[Hg(C3H2O4)2(H2O)]²⁻ dissolved in water, distorted seesaw, singlet, ligand bound by 3 carboxyl O; ligand, in any protonation state: malonate | ωB97M-V/SMD//B3LYP-D4 with no outer waters | q_IAO(Hg) 1.42 e | mean intrinsic atomic orbital charge per malonate ligand -1.69 e | total IAO partial charge of the H₂O ligand -0.04 e | IAO charge on the most positive H 0.412 e